{"compound": "initially clean a-HfO2 carrying 0.8 HBr per square nanometre", "system": "recoil ejection of OH from the surface, kick along the outward normal to the group OH as a whole, which has 2 O-Hf bonds to the surface and whose O lies 1.17 Å below the highest atom, 1.19 nm² cell at 0 K", "method": "r2SCAN meta-GGA", "remark": "a learned potential made the glass", "⟨d(O-Hf)⟩ to the surface before the kick [angstrom]": 2.17, "initial O-H bond length within the group [angstrom]": 0.96, "sum of Bader charges over the group's atoms prior to recoil [e]": -0.68, "Bader effective charge of the struck oxygen atom before momentum transfer [e]": -1.34, "mean Bader charge on the bonded Hf neighbors before the kick [e]": 2.62}